A neutral Cu vacancy in PtCu6 [R-3] (28-atom cell, Cu-rich) was studied in PBEsol, where its defect formation energy equals 1.26 eV.